According to DFT-PBEsol, zinc blende Al0.75Sc0.25N with Mg on 8.33% of the cation sites and Ti on 8.33% of the cation sites (stress-free, one quasi-random Al28Sc12Ti4Mg4N48 cell) (remark: not checked against measurements) has an a-axis lattice parameter of 4.538 Å.